Pb2Se11 (space group P21) was studied in r2SCAN+rVV10, where its crystallographic density Dx equals 5.84 g/cm3, its energy above the convex hull of competing phases equals 24 meV/atom and its cohesive energy equals 2.95 eV/atom.
Within r2SCAN+rVV10, Na2Sn2O3 (space group I2_13) is found to have a volume of 16 Å3/atom.
orthorhombic iron tetraboride was studied in r2SCAN meta-GGA, where its shear modulus equals 206 GPa and its E equals 498 GPa.
Within r2SCAN meta-GGA, KLiTlFeF6 (space group F-43m) is found to have an absolute ratio of negative- to positive-Grüneisen mode contributions to thermal expansion at 300 K, calculated with r²SCAN of 0.00 %.